First-principles data

[r2SCAN+DMFT at 600 K with a fixed double counting, paramagnetic] YMn3SnB (space group P6/mmm, no. 191), double counting: fixed, kelvin: 600: gap in the paramagnetic DMFT spectral function = 0.0 eV